VASP (PBEsol, Makov-Payne) run on HfO2 with a three-coordinate oxygen atom neighboring niobium and magnesium at chemical potential Δμ(O) = −4.5 eV finished: relaxation energy of the first added electron = 0.695 eV, optical detrapping energy of the first captured electron = 1.28 eV, EB = 0.594 eV
VASP (PBEsol, Makov-Payne) run on monovacancy in ZrO2 (CN = 4 site, Δμ(O) = −1 eV) finished: relaxation energy of the first added electron = 0.976 eV, effective correlation energy U = 0.334 eV, EB = 0.000 eV